Simulation summary

beta-SiC, gallium at the carbon position (Ga<sub>C</sub>), q = -1, without phonon-carrier scattering
functional: HSE06 (partly with r²SCAN force constants) + T-matrix and Boltzmann transport
remark: the same calculation in r2SCAN missed its lab check on dopants that give free carriers; the defect's scattering is probably a little low; may not be converged in the phonon mesh
threshold defect concentration (lowering the lattice thermal conductivity at 300 K by 10%): 1.9e+18 cm⁻³
threshold defect concentration (lowering the lattice thermal conductivity at 300 K by 50%): 4.8e+19 cm⁻³